Crystal & System & Theory & Remark & Result \\
\hline
α-cristobalite SiO2(101) with 4.9 single silanols per nm² & band of the bend of OH bonded to Ru and Si (one mode per cell) at the reacting site after the step O-Ru(C5H5)(CO)2* + H2O → O-Ru(OH)(CO)2* + CpH (earlier: RuCpEt(CO)2 binds at O-H and loses Et as C2H6), 1.6 nm² cell & DFT (PBEsol) & such values missed their lab check in r2SCAN+rVV10; the product may have lower forms & harmonic wavenumber 1048 cm-1 \\
monoclinic hafnium oxide & $\mathrm{Y_{Hf}}$–$\mathrm{W_{Hf}}$ complex, charge -1, spin 1, about C1 symmetry, nucleus: Hf with 7 O at 2.05 to 2.25 Å, 3.41 Å from the atom with the most spin & DD-PBE0 on HSE06 geometries & - & net spin on the atom (in its Voronoi cell) 0.004 electrons \\